First-principles data

formula	case	theory	remark	²⁹Si HFC A$_{xx}$ (principal value of smallest magnitude) [MHz]	intermediate-magnitude principal value of the ²⁹Si hyperfine tensor [MHz]	silicon-29 hyperfine interaction along the principal axis of strongest coupling [MHz]
4H-SiC	substitutional silver impurity at the silicon site, 4H polytype, charge +1, spin 1, on the hexagonal site of Si, about C1 symmetry, nucleus: Si with 4 C at 1.85 to 1.89 Å, 1.85 Å from the atom with the most spin	HSE	the isotropic part lacks core polarization	10.6	11.3	11.7